At the PBEsol on HSE06 geometries level, a complex of substitutional N on the O site and substitutional N on the O site in hexagonal lanthana (charge +1, spin 1/2, on the O site with 6 La at a mean 2.73 Å and the O site with 4 La at a mean 2.39 Å, about Cs symmetry, nucleus: La with 6 O at 2.33 to 2.73 Å and 1 N at 2.91 Å, 2.91 Å from the atom with the most spin, mean of 2 alike) (remark: this charge is never the stable one) shows a spin density integrated over the atom's Voronoi cell of 0.009 electrons.

At the r2SCAN on HSE06 geometries level, an interstitial W atom in zincblende gallium(III) arsenide (space group F-43m, #216) (charge +1, spin 1/2, about C3v symmetry, nucleus: Ga with 4 As at 2.44 to 2.48 Å, 4.68 Å from the atom with the most spin, mean of 6 alike) shows a spin density integrated over the atom's Voronoi cell of 0.000 electrons.

At the hybrid DFT (HSE06) level, Cl on O's site next to Hf on Zr's site in monoclinic ZrO2 (space group P21/c) (charge 0, spin 1/2, on the O site with 3 Zr at a mean 2.09 Å, about C1 symmetry, nucleus: Zr with 6 O at 2.10 to 2.27 Å and 1 Cl at 2.44 Å, with the most spin) shows a spin density integrated over the atom's Voronoi cell of 0.390 electrons, a PAW-sphere s spin population of the atom of 0.030 electrons and a d-projected spin magnetization within the atom's PAW sphere of 0.290 electrons.

According to DD-PBE0 on HSE06 geometries, a complex of substitutional Y on the Zr site and substitutional C on the O site in HZO (space group Pc, #7) (polar orthorhombic phase, Hf and Zr in alternate (001) planes, charge +2, spin 1/2, on the O site with 2 Hf and 2 Zr at a mean 2.19 Å, about C1 symmetry, nucleus: Hf with 6 O at 2.02 to 2.30 Å and 1 C at 2.26 Å, 2.26 Å from the atom with the most spin) has a spin density integrated over the atom's Voronoi cell of 0.076 electrons.

At the r2SCAN on HSE06 geometries level, an interstitial vanadium atom in diamond-cubic germanium (space group Fd-3m, #227) (at the measured lattice, charge +2, spin 3/2, about Td symmetry, nucleus: Ge with 4 Ge at 2.45 to 2.52 Å and 1 V at 2.86 Å, 2.86 Å from the atom with the most spin, mean of 6 alike) shows a spin density integrated over the atom's Voronoi cell of 0.053 electrons.

According to DD-PBE0 on HSE06 geometries, a complex of substitutional Sc on the Si site and substitutional As on the Si site in 4H-silicon carbide (4H polytype, charge +1, spin 1/2, on the hexagonal site of Si and the quasi-cubic site of Si, about Cs symmetry, nucleus: Sc with 5 C at 2.09 to 2.89 Å, part of the defect, 2.16 Å from the atom with the most spin) has a spin density integrated over the atom's Voronoi cell of 0.099 electrons.

According to r2SCAN on HSE06 geometries, a complex of substitutional Ta on the Hf site and substitutional Ba on the Hf site in monoclinic hafnia (charge -2, spin 1/2, about C1 symmetry, nucleus: Hf with 7 O at 2.05 to 2.25 Å, 3.49 Å from the atom with the most spin) has a spin density integrated over the atom's Voronoi cell of 0.005 electrons.

At the PBEsol on HSE06 geometries level, Ga on Sn's site next to a vacancy of O in rutile SnO2 (space group P42/mnm) (charge +2, spin 1/2, about Cs symmetry, nucleus: Sn with 6 O at 2.05 to 2.11 Å, 4.7 Å from the atom with the most spin, mean of 2 alike) shows a spin density integrated over the atom's Voronoi cell of 0.000 electrons.

At the DD-PBE0 on HSE06 geometries level, a complex of substitutional Sn on the Ga site and substitutional Li on the Ga site in β-gallium(III) oxide (charge +1, spin 1, on the Ga site with 4 O at a mean 1.84 Å and the Ga site with 6 O at a mean 2.00 Å, about Cs symmetry, nucleus: Ga with 4 O at 1.81 to 1.89 Å, 1.89 Å from the atom with the most spin, mean of 2 alike) shows a spin density integrated over the atom's Voronoi cell of -0.006 electrons.

According to r2SCAN on HSE06 geometries, B on Si's site next to Mg on Si's site in beta-Si3N4 (space group P63/m) (charge 0, spin 1/2, about C1 symmetry, nucleus: Si with 4 N at 1.70 to 1.92 Å, 2.72 Å from the atom with the most spin) has a spin density integrated over the atom's Voronoi cell of 0.020 electrons.

At the hybrid DFT (HSE06) level, a complex of substitutional F on the O site and substitutional F on the O site in sinoite (disilicon dinitride oxide) (charge -1, spin 1/2, about Cs symmetry, nucleus: Si with 3 N at 1.74 to 1.77 Å, 2.94 Å from the atom with the most spin, mean of 2 alike) (remark: this charge is never the stable one) shows a spin density integrated over the atom's Voronoi cell of 0.025 electrons, a PAW-sphere s spin population of the atom of 0.001 electrons, a site-projected net spin of p character (PAW sphere) of 0.001 electrons and a d-projected spin magnetization within the atom's PAW sphere of 0.002 electrons.

According to r2SCAN on HSE06 geometries, substitutional Ir on the Ti site in rutile titania (charge +3, spin 1, about D2h symmetry, nucleus: O with 3 Ti at 1.94 to 2.00 Å, 4.56 Å from the atom with the most spin, mean of 8 alike) (remark: the ground state is unsure) has a spin density integrated over the atom's Voronoi cell of 0.005 electrons.

At the hybrid DFT (HSE06) level, a complex of an In vacancy defect and substitutional O on the P site in zincblende indium(III) phosphide (charge -1, spin 1/2, about Cs symmetry, nucleus: P with 4 In at 2.56 to 2.58 Å, 4.06 Å from the atom with the most spin, mean of 2 alike) shows a spin density integrated over the atom's Voronoi cell of 0.041 electrons, a PAW-sphere s spin population of the atom of 0.002 electrons and a site-projected net spin of p character (PAW sphere) of 0.023 electrons.

According to hybrid DFT (HSE06), a complex of an interstitial H atom and substitutional Hf on the Al site in w-aluminum nitride (charge +1, spin 1/2, about Cs symmetry, nucleus: Al with 4 N at 1.88 to 1.90 Å, 3.63 Å from the atom with the most spin) (remark: this charge is never the stable one) has a spin density integrated over the atom's Voronoi cell of 0.004 electrons, a PAW-sphere s spin population of the atom of 0.001 electrons, a site-projected net spin of p character (PAW sphere) of 0.001 electrons and a d-projected spin magnetization within the atom's PAW sphere of 0.001 electrons.

At the PBEsol on HSE06 geometries level, F on O's site next to a vacancy of O in cubic Y2O3 (space group Ia-3) (charge 0, spin 1/2, about C1 symmetry, nucleus: Y with 4 O at 2.22 to 2.35 Å and 1 F at 2.58 Å, with the most spin) shows a spin density integrated over the atom's Voronoi cell of 0.273 electrons.

At the PBEsol on HSE06 geometries level, a complex of substitutional Ga and substitutional Au in diamond cubic silicon (space group Fd-3m, #227) (charge -1, spin 1/2, about Cs symmetry, nucleus: Au with 3 Si at 2.36 to 2.39 Å and 1 Ga at 2.65 Å, part of the defect, 2.39 Å from the atom with the most spin) shows a spin density integrated over the atom's Voronoi cell of 0.152 electrons.

At the PBEsol on HSE06 geometries level, substitutional Os on the Ti site in antiferrodistortive STO (charge -1, spin 1/2, about C4h symmetry, nucleus: Ti with 6 O at 1.85 to 2.02 Å, 3.87 Å from the atom with the most spin, mean of 2 alike) (remark: some of the distortion may be the host's own) shows a spin density integrated over the atom's Voronoi cell of -0.015 electrons.

At the hybrid DFT (HSE06) level, an interstitial W atom in wurtzite gallium(III) nitride (charge +2, spin 1, about Cs symmetry, nucleus: Ga with 4 N at 1.92 to 1.97 Å, 3.29 Å from the atom with the most spin, mean of 2 alike) shows a spin density integrated over the atom's Voronoi cell of 0.011 electrons, a PAW-sphere s spin population of the atom of 0.002 electrons, a site-projected net spin of p character (PAW sphere) of 0.002 electrons and a d-projected spin magnetization within the atom's PAW sphere of 0.001 electrons.

According to PBEsol on HSE06 geometries, substitutional Cu on the Hf site in zircon-type hafnium orthosilicate (charge -1, spin 1, about C2v symmetry, nucleus: Hf with 8 O at 2.12 to 2.29 Å, 3.45 Å from the atom with the most spin, mean of 2 alike) has a spin density integrated over the atom's Voronoi cell of 0.001 electrons.

According to DD-PBE0 on HSE06 geometries, a complex of substitutional Ge on the Al site and substitutional Cl on the O site in sapphire (aluminum oxide) (charge -1, spin 1/2, about C1 symmetry, nucleus: Cl with 3 Al at 2.12 to 2.22 Å and 1 Ge at 2.65 Å, part of the defect, 2.65 Å from the atom with the most spin) has a spin density integrated over the atom's Voronoi cell of 0.059 electrons.

According to hybrid DFT (HSE06), substitutional Hf in diamond (carbon) (charge -1, spin 1/2, about D2d symmetry, nucleus: Hf with 12 C at 1.92 to 2.60 Å, part of the defect and with the most spin) has a spin density integrated over the atom's Voronoi cell of 0.409 electrons, a PAW-sphere s spin population of the atom of 0.003 electrons, a site-projected net spin of p character (PAW sphere) of 0.001 electrons and a d-projected spin magnetization within the atom's PAW sphere of 0.428 electrons.

According to hybrid DFT (HSE06), Fe on Si's site in zinc-blende SiGe (space group F-43m) (an ordered alloy, charge 0, spin 2, about C3v symmetry, nucleus: Ge with 3 Si at 2.38 to 2.41 Å and 1 Fe at 2.43 Å, 2.43 Å from the atom with the most spin, mean of 3 alike) has a spin density integrated over the atom's Voronoi cell of 0.076 electrons, a PAW-sphere s spin population of the atom of 0.006 electrons, a site-projected net spin of p character (PAW sphere) of 0.016 electrons and a d-projected spin magnetization within the atom's PAW sphere of 0.005 electrons.

At the DD-PBE0 on HSE06 geometries level, a complex of an interstitial K atom and substitutional C on the O site in alpha-quartz silicon dioxide (charge +1, spin 1, about C1 symmetry, nucleus: Si with 3 O at 1.61 to 1.63 Å and 1 C at 1.82 Å, 1.82 Å from the atom with the most spin) shows a spin density integrated over the atom's Voronoi cell of 0.034 electrons.

At the r2SCAN on HSE06 geometries level, a complex of substitutional Sc on the Mg site and substitutional Ga on the Mg site in cubic magnesia (space group Fm-3m, #225) (charge +1, spin 1/2, about C2v symmetry, nucleus: Sc with 6 O at 2.09 to 2.12 Å, part of the defect, 3.07 Å from the atom with the most spin) (remark: this charge is never the stable one) shows a spin density integrated over the atom's Voronoi cell of 0.000 electrons.